Within rev-vdW-DF2, an adlayer of CN on Si-terminated IrSi(011) (axes b < a < c) (cell cross-section 1.57 nm^2) (remark: the surface itself rearranges; lies above a mixture of thinner and denser layers in rev-vdW-DF2) is found to have a surface work function at 8.9 adsorbates/nm² of 7.75 eV and a Bader net charge per adsorbed species (mean) at 8.9/nm² of -0.74 e.
The reaction O-H* + SiH4 → O-SiH3* + H2 on amorphous Al2O3 surface bearing 7.2 OH groups per nm² (1.11 nm² slab cell, gas phase at 10 Pa) was studied in transition-state theory on rev-vdW-DF2//r2SCAN+rVV10 (remark: this method missed its lab check on sticking probabilities; a higher saddle may lie on the way; an unconfirmed saddle; an upper limit; from a constrained structure, not a true saddle; includes a surface proton's move; one patch of a glass that a learned potential made; other bonds change too; the slab has a lower form), where its log10 of the site-normalized net reaction rate in s⁻¹ at 150 °C, with competing channels neglected equals -3.2, its log10 of the site-normalized net reaction rate in s⁻¹ at 250 °C, with competing channels neglected equals -2.4, its log10 of the site-normalized net reaction rate in s⁻¹ at 350 °C, with competing channels neglected equals -1.8 and its log10 of the site-normalized net reaction rate in s⁻¹ at 450 °C, with competing channels neglected equals -1.3.
Within r2SCAN+rVV10 with HSE06 band edges, Ge on the Sb site in zinc-blende gallium antimonide (#216) (each chemical potential set to the energy per atom of the pure element) (remark: an unsure finite-size correction; not checked against measurements) is found to have a defect formation energy with EF halfway between the VBM and CBM of 0.34 eV and a preferred defect charge q with the electron chemical potential at mid-gap of -1 e.
Within r2SCAN+rVV10 on rescaled rev-vdW-DF2 geometries, inward diffusion of N at the Rh(111) surface (the most weakly bound atom of an adsorbed layer of 10.6 N atoms/nm² (6 per cell), with the others left on the surface, from its most stable site up to 2.15 Å deep to that 2.15 to 4.3 Å deep) (remark: not checked against measurements; the slab may have a lower magnetic state) is found to have an energy barrier for the entire pathway, neglecting zero-point vibrational energy of 1.57 eV.
Within r2SCAN+rVV10, rutile TiO2 ((110) film strained 25% of the way to the lattice of RhO2, space group Ima2) (remark: not checked against measurements; its symmetry isn't settled) is found to have an elastic strain energy relative to the stress-free state of 5.4 meV per formula unit, an average in-plane stress (tensile positive) of 1.5 GPa, an in-plane lattice-mismatch strain via basal parameter a (negative if compressive) of -0.61 % and an in-plane epitaxial strain applied through c (positive for tension) of 1.14 %.
Within r²SCAN, crystalline Si3Ge (P-4m2) with 2.5×10²⁰ cm⁻³ of Sb impurities at 0.694% Si-site occupancy (ordered alloy, periodic array of neutral dopants, site beside 2 Si and 2 Ge, at the undoped r2SCAN lattice, site symmetry mm2, no spin-orbit coupling) (remark: not checked against measurements; another form is close in energy, and other methods may prefer it) is found to have an energy of the conduction valley at 0.33 of the way from Γ to Z relative to the band edge (undoped host) of 0.189 eV and a change on doping in the energy of the conduction valley at 0.33 of the way from Γ to Z relative to the band edge of 0.000 eV.
a (001)-oriented SrRuO3/P4mm-KNbO3/SrRuO3 heterostructure with RuO2-terminated electrodes under short-circuit boundary conditions (17 cation layers, KO-terminated, cubic perovskite SrRuO3 strained to match the film, abrupt interfaces, single domain) was studied in r2SCAN+rVV10 (remark: not checked against measurements; sensitive to spin), where its out-of-plane electric field in the film (negative when opposite to the polarization) equals -2.7 MV/cm.
Within RPBE on rescaled r2SCAN geometries, a freestanding 1.16 nm (100) film of iridium (Ir) (#225) (6 layers of atoms, upper face decorated with ordered fluorine adatoms at an areal density of 6.7 nm⁻²) (remark: not checked against measurements) is found to have a [E(slab + n F) − E(slab) − (n/2) E(F2)]/n without ZPE of -2.35 eV.
Within ωB97M-V/C-PCM//B3LYP-D4, hydrolysis of the B-O bond in B(OH)F-OSi(OH)3 (a borosilicate glass cluster model) by water in aqueous solution (3 additional explicit water molecules, pure water, associative mechanism) (remark: this method missed its lab check) is found to have a complexation free energy at 25 °C (reactant complex minus separated reactants) of 9.6 kJ mol⁻¹, a Gibbs free energy of the first transition state (B-O bond formation) relative to the separated reactants at 25 °C of 21.5 kJ mol⁻¹, a relative free energy ΔG of the adduct IM1 at 25 °C (separated reactants taken as zero) of 6.4 kJ mol⁻¹, a Gibbs free energy of the second intermediate (adduct) relative to the separated reactants at 25 °C of 22.0 kJ mol⁻¹, a ΔG(INT3, adduct) vs. separated reactants at 25 °C of 24.3 kJ mol⁻¹ and a Gibbs free energy of the fourth transition state (B-O bond cleavage) relative to the separated reactants at 25 °C of 30.1 kJ mol⁻¹.
The reaction O-[C3H9Si]* + HfCl4 → O-HfCl3* + [C3H9Si]Cl at a full inhibitor layer of (dimethylamino)trimethylsilane (bound by SiMe3(NMe2) + H* → SiC3H9* + C2H7N; 0.7 per nm²) on methylated amorphous SiO2 (a model of SiOCH), with 2.8 Si-CH3 and 1.4 OH per nm² (1.45 nm² cell) was studied in r2SCAN+rVV10 (remark: one patch of a glass that a learned potential made; the slab may have a lower form), where its Bader charge of the reacting O atom at the transition state equals -1.59 e, its Bader charge of the reacting Si atom at the transition state equals 2.89 e, its Bader charge of the reacting Hf atom at the transition state equals 2.47 e and its Bader charge of the reacting Cl atom at the transition state equals -0.67 e.
SiH4 adsorbed on amorphous Si3N4 with 4.3 F and 4.3 NH per nm² (coverage 0.86 per nm², intact) was studied in r2SCAN+rVV10 (remark: not checked against measurements; one small patch, and a learned potential made the glass; the surface is metastable, as it has a lower form), where its E_slab+ads − E_slab − E_ads,free equals -0.28 eV.
the reaction BCl2* → BCl* + Cl* on Ru(0001) precovered with 23.6 B per nm² (1.02 nm² cell) was studied in harmonic transition-state theory on rev-vdW-DF2 (remark: this method missed its lab check on clean surfaces' barriers; the surface itself rearranges; the layer has a lower arrangement that the search missed; the barrier may be too high, as the path starts above the reactants' lowest state; the layer rearranges into a lower form than its reference; the search may have missed a lower arrangement of the layer), where its log10 of the site-normalized backward rate constant in s⁻¹ at unit coverages, 300 °C equals 1.8.
Within HSE06, O_i near the a-Al2O3/a-InGaZn4O7 interface (distance to interface 2 = 5.4 Å, in a-Al2O3, CN(O) = 1 at q = +2, CN(Al) = 4 at q = -2) (remark: one site in one model; its depth differs with its charge) is found to have a total spin magnetisation in charge state -1 of 1 Bohr magnetons, a closest-neighbor bond length of the O atom, to Al, charge state -1 of 1.874 Å, an IAO atomic charge of O for the defect in charge state -1 of -0.62 e and a largest Hirshfeld-projected spin on any one atom, an O atom, charge state -1 of 0.54 Bohr magnetons.
hydroxylated monoclinic HfO2(-111) (2.3 terminal OH and 2.3 bridging OH per nm²) with adsorbed B2H6 (molecularly adsorbed at 0.76 per nm²) was studied in r2SCAN+rVV10 (remark: not checked against measurements; at best metastable, as a reacted form is lower in r2SCAN+rVV10), where its E_slab+ads − E_slab − E_ads,free equals -0.56 eV.
Within transition-state theory on r2SCAN+rVV10, the reaction SiH2Cl* + H* → SiH2* + HCl(g) (elimination from an adsorbed fragment; the group's Cl leaves with the other site's H) at the two atoms of one dimer (Ge-SiH2Cl and Ge-H) on otherwise H-terminated Si(001)-(2×1) (periodic surface cell, 2.36 nm²) (remark: not checked against measurements; a lower path may exist) is found to have a log10 of the rate constant in s⁻¹ from the start of the path at 400 °C of -7.8, a log10 of the rate constant in s⁻¹ from the start of the path at 600 °C of -2.9, a log10 of the rate constant in s⁻¹ from the start of the path at 800 °C of 0.2 and a log10 of the rate constant in s⁻¹ from the start of the path at 1000 °C of 2.3.
Within harmonic transition-state theory on r2SCAN+rVV10//rev-vdW-DF2, the reaction Ti(NH3)I3* → TiI3* + NH3* on N/Ti-terminated TiN(100) (remark: the same calculation in rev-vdW-DF2 missed its lab check on barriers; the saddle has no imaginary mode on a rigid slab; a lower minimum than the products' lies just after the saddle) is found to have a log10 of the site-normalized backward rate constant in s⁻¹ at unit coverages, 300 °C of 10.1.
Within r2SCAN on HSE06 geometries, antisite Ga on the N sublattice in wurtzite gallium nitride (charge +2, spin 1, about C3v symmetry, nucleus: N with 4 Ga at 1.92 to 1.95 Å, 6.41 Å from the atom with the most spin, mean of 6 alike) (remark: the sign means little, as η is near 1) is found to have a ¹⁴N quadrupole coupling constant e²qQ/h of -0.16 MHz.
the Tc + Tc system (two neutral atoms in free space) (lowest-lying state found, measured from the free-atom dissociation limit) was studied in scalar-relativistic MP2 (remark: not checked against measurements; far from CCSD(T), as second order isn't enough), where its potential energy of interaction with the atoms 1.4 Å apart equals 14.15 eV, its potential energy of interaction with the atoms 1.6 Å apart equals -3.457 eV, its potential energy of interaction with the atoms 1.8 Å apart equals -10.86 eV and its potential energy of interaction with the atoms 2 Å apart equals -12.46 eV.
aqueous Ge-O scission with F⁻ as the etching species (Ge(OH)3-OGeH3 cluster for GeO2) (microsolvated by 3 extra waters, 1 mol/L etchant, associative route) was studied in ωB97M-V/C-PCM//B3LYP-D4 (remark: this method missed its lab check), where its ΔGPC relative to isolated reactants (T = 25 °C) equals 15.6 kJ mol⁻¹.
the reaction CH3CHCH3* → CH3CCH3* + H* on Si/Ti-terminated C54-TiSi2(131) (axes a < b < c) was studied in harmonic transition-state theory on RPBE//rev-vdW-DF2, where its log10 of the forward rate constant in s⁻¹ at 200 °C equals 4.2, its log10 of the forward rate constant in s⁻¹ at 300 °C equals 5.7, its log10 of the forward rate constant in s⁻¹ at 400 °C equals 6.8 and its log10 of the site-normalized backward rate constant in s⁻¹ at unit coverages, 300 °C equals 9.2.
the Si adatom on Si/Ti-terminated FeB-type TiSi(010) (ideal cut) was studied in r2SCAN + transition-state theory with r2SCAN vibrations (remark: this method missed its lab check on pure metals' adatoms; this ideal face wouldn't be stable in equilibrium), where its lg D_defect (D in cm²/s, 300 °C, along [001]) equals -17.6.
Within HSE06 on r2SCAN geometries, an O atom (bonded to 3 Ga; 2.80 Å from the defect) at interstitial H (charge -1; as H on metal; nearest metals Ga at 1.6 Å, Ga at 2.1 Å, Ga at 2.9 Å, Zn at 3.1 Å and Zn at 3.2 Å) in amorphous Ga-Zn oxide (Ga:Zn = 2:1) (remark: such values missed their lab check; a learned potential made the glass; usually not the lowest form at this charge; includes a lasting rearrangement of the glass) is found to have a nuclear quadrupole coupling constant C_Q of ¹⁷O of 5.34 MHz.
Within HSE06 on r2SCAN geometries, a Zn atom (bonded to 3 O; to 4 O without the defect; 2.76 Å from the defect) at an O vacancy (charge +2; the missing O was bonded to 1 Ga and 3 Zn; nearest metals Zn at 1.8 Å, Ga at 2.0 Å, Zn at 2.8 Å, Zn at 2.8 Å and In at 3.5 Å) in reduced-density amorphous InGaZnO4 (ρ = 5.24 g cm⁻³) (remark: such values missed their lab check; a learned potential made the glass; includes a lasting rearrangement of the glass) is found to have a ⁶⁷Zn quadrupolar coupling constant C_Q of 58.6 MHz.
the gas-phase dissociation MoCpCl → MoCp + Cl was studied in ωB97M-V//ωB97X-D3(BJ) (remark: not checked against measurements), where its dissociation energy at 0 K equals 5.31 eV.